{"formula": "orthorhombic Al₂PNbO₈", "sg": "Cmmm, No. 65", "xc": "DFT-PBEsol", "remark": "without LO-TO splitting", "highest optical phonon frequency at Γ [cm-1]": 896}
{"formula": "tetragonal InGe₂Sb", "sg": "I4̄2d, No. 122", "xc": "DFT-HSE06", "ΔHf [eV per atom]": 0.07}
{"formula": "hexagonal InAs", "sg": "P6₃/mmc, No. 194", "xc": "DFT-r2SCAN", "electronic density of states near the Fermi level (within about 0.4 eV) [states/eV per atom]": 0.383, "highest Γ-point phonon frequency of the simulation cell [cm-1]": 167.5}
{"formula": "hexagonal Mg₂Si", "sg": "P6̄2m, No. 189", "xc": "optB88-vdW", "remark": "doubtful: it includes the strain energy of another functional's geometry", "ΔHf [eV per atom]": -0.13, "lab value": "Mg2Si (cubic, Fm-3m): formation enthalpy -63.59 kJ/mol"}
{"formula": "tetragonal NbVCl₆", "sg": "I4/mmm, No. 139", "xc": "DFT-HSE06", "remark": "not the ground state; doubtful", "calculated band-gap energy [eV]": 1.32}
{"formula": "triclinic I₄BrCl", "sg": "P1, No. 1", "xc": "HSE06+D3(BJ)", "remark": "doubtful", "effective mass of electrons [m_0]": 1.34}
{"formula": "tetragonal Rh₂Ni₂AsP", "sg": "P4mm, No. 99", "xc": "AM05", "electronic density of states near the Fermi level (within about 0.2 eV) [states/eV per atom]": 0.154}
{"formula": "BaCaGe4Se10", "sg": "P1", "xc": "DFT-PBEsol", "average volume per atom [Å³ per atom]": 26.7}
{"formula": "rhombohedral BaAl₂PbO₆", "sg": "R3̄, No. 148", "xc": "HISS", "elastic stiffness c13 [GPa]": 39.34, "elastic stiffness c33 [GPa]": 191.3, "elastic stiffness c44 [GPa]": 25.79, "Voigt-Reuss-Hill Poisson ratio ν_VRH": 0.298, "speed of sound (longitudinal, polycrystalline) [km/s]": 5.765, "shear sound speed (polycrystalline) [km/s]": 3.092}
{"formula": "SrPdTe", "sg": "I41md", "xc": "rSCAN", "remark": "doubtful: it includes the strain energy of another functional's geometry", "ΔHf [eV per atom]": -1.24}
{"formula": "orthorhombic V₂Al", "sg": "Cmcm, No. 63", "case": "+2% biaxial strain parallel to (010)", "xc": "GAM", "average volume per atom [Å³ per atom]": 14.1}
{"formula": "Ga2InAsSb2", "sg": "Imm2", "case": "+4.5% uniaxial strain along [001], other dimensions held", "xc": "DFT-r2SCAN", "wavenumber of the lowest-lying optical phonon at the Brillouin zone centre (negative if imaginary) [cm-1]": 49.24}
{"formula": "orthorhombic Ta₂NbCN₂", "sg": "Ama2, No. 40", "case": "fixed Ta₂VCN₂ cell", "xc": "HISS+SOC", "electronic density of states near the Fermi level (within about 0.4 eV) [states/eV per atom]": 0.166}
{"formula": "Ti2CSb", "sg": "R-3m", "xc": "DFT-HSE06", "remark": "doubtful: it includes the strain energy of another functional's geometry", "ΔHf [eV per atom]": -0.75}
{"formula": "cubic MgScCuZn", "sg": "F4̄3m, No. 216", "xc": "WC", "electronic density of states near the Fermi level (within about 0.2 eV) [states/eV per atom]": 0.546, "average band velocity magnitude at EF [10⁵ m/s]": 5.242}
{"formula": "geikielite (MgTiO₃)", "sg": "R3̄, No. 148", "case": "+3% biaxial strain parallel to (112̄0)", "xc": "r²SCAN+D3(BJ)-ATM", "relative permittivity εr (electronic contribution, averaged over directions)": 4.355, "orientationally averaged refractive index in the long-wavelength limit": 2.087, "lab value": "unstrained MgTiO3 (geikielite (hexagonal), R-3): refractive index 2.19 (mean index)"}
{"formula": "rhombohedral Ge₄SSeTe₂", "sg": "R3m, No. 160", "case": "at 3 gigapascals", "xc": "sX-LDA", "calculated min. direct gap [eV]": 0.608}
{"formula": "trigonal CsLiHfF₆", "sg": "P312, No. 149", "xc": "DFT-PBEsol", "directional harmonic mean hole mass ⟨1/mh*⟩⁻¹ [m_0]": 2.358, "modulus of rigidity (Hill average) [GPa]": 10.22, "E_VRH [GPa]": 26.79, "elastic stiffness c11 [GPa]": 41.56, "elastic stiffness c12 [GPa]": 18.51}
{"formula": "tetragonal Pd₂AuZn₃", "sg": "P4/mmm, No. 123", "case": "at 10 gigapascals", "xc": "HISS", "average volume per atom [Å³ per atom]": 13.8}
{"formula": "trigonal CoPdAu₂In", "sg": "P3m1, No. 156", "xc": "mBEEF", "remark": "not the ground state", "electronic density of states near the Fermi level (within about 0.2 eV) [states/eV per atom]": 0.450, "spin polarization near the Fermi level [%]": -24.68, "largest single-site spin moment (m_max) [μ_B]": 2.067}
{"formula": "B2 RuAl", "case": "-1% biaxial strain parallel to (110)", "xc": "DFT-PBEsol", "λ": 0.353, "conduction-electron mean free path at 300 K [nm]": 9.284}
{"formula": "rhombohedral Ba₂NF", "sg": "R3̄m, No. 166", "xc": "DD-r²SCANH", "calculated band-gap energy [eV]": 2.47}
{"formula": "monoclinic Cu₂GaAlO₂Se₂", "sg": "C2, No. 5", "xc": "DFT-PBEsol", "electronic density of states near the Fermi level (within about 0.2 eV) [states/eV per atom]": 0.062}
{"formula": "orthorhombic Cd₂SnO₄", "sg": "Pbam, No. 55", "case": "+2.4% [001]/[010] shear strain", "xc": "CHGNet 0.3.0+D3(BJ) (machine-learned potential)", "wavenumber of the lowest-lying optical phonon at the Brillouin zone centre (negative if imaginary) [cm-1]": 57.96}
{"formula": "MgCd2CuO4", "sg": "R3m", "xc": "DFT-PBEsol", "average volume per atom [Å³ per atom]": 13.7}
{"formula": "orthorhombic Ta₆MoW₃", "sg": "Amm2, No. 38", "xc": "optB88-vdW", "electronic density of states near the Fermi level (within about 0.2 eV) [states/eV per atom]": 0.841}
{"formula": "SrCaAu2Al2", "sg": "P-3m1", "case": "on the lattice of SrCaAu2Ga2", "xc": "DFT-HSE06", "calculated band-gap energy [eV]": 0.00}
{"formula": "rhombohedral Li₂SnI₆", "sg": "R3̄, No. 148", "xc": "DFT (LDA)", "B0 [GPa]": 21}
{"formula": "NbMo5PtIr", "sg": "Pmm2", "xc": "DFT-PBEsol", "Debye temperature ΘD from the average sound velocity [K]": 375.4}
{"formula": "hexagonal TiN", "sg": "P6̄m2, No. 187", "xc": "DFT-PBEsol", "net magnetic moment μ [μB/atom]": 0.21}
{"formula": "orthorhombic Mn₂SnSe₄", "sg": "Cmmm, No. 65", "xc": "DFT-r2SCAN", "cell parameter a [angstrom]": 7.719, "b lattice parameter [angstrom]": 10.91, "cell length c [angstrom]": 3.836, "D_calc [g/cm³]": 5.596, "average nearest-neighbour interatomic distance [angstrom]": 2.706}
{"formula": "tetragonal HfAsP", "sg": "P4/nmm, No. 129", "xc": "PET-OMat-S (machine-learned potential)", "remark": "without LO-TO splitting", "highest optical phonon frequency at Γ [cm-1]": 311}